Calculated properties

Task: estimate the PBEsol result for C2HN3 [Cmc21].
Answer: magnetic moment 0.00 μB per atom